| crystal | space group | method | remark | polycrystalline shear wave velocity [km/s] | elastic Debye temperature θ_D [K] |
|---|---|---|---|---|---|
| Hg3Se2Te3Zn2 | No. 8 | Stillinger-Weber (force field) | - | 1.611 | 175.1 |
| FeIn4Ir5 | No. 123 | r²SCAN | - | 2.128 | 281.9 |
| Ge4N8SiSn | No. 160 | SevenNet-0 (machine-learned potential) | - | 4.328 | 654.9 |
| MgAs3P | Pc | PBEsol | - | 2.586 | 305.0 |
| GeHgSe | No. 31 | r²SCAN | doubtful: it relaxed to a cell whose proportions differ from the given one's by over 8% | 0.821 | 91.11 |
| Co5Mo2Rh | No. 38 | MACE-MPA-0 (machine-learned potential) | - | 3.514 | 507.3 |
| SrCaMg2Zn2Ge4 | C222 | PET-OMAD-S (machine-learned potential) | - | 2.395 | 289.6 |
| Fe4NiPd4 | No. 139 | PBEsol | - | 2.283 | 327.0 |